Computed values

ZrSiTe (space group P4/nmm), wavelength: 633, thickness: 10 by DFT (PBE) → minimum plasma frequency over polarization directions 1.16 eV, power reflection coefficient at 633 nm 38 %, Q_LSP (−ε′/ε″) at 633 nm 0.00, L* 71, a* -4, b* 0.00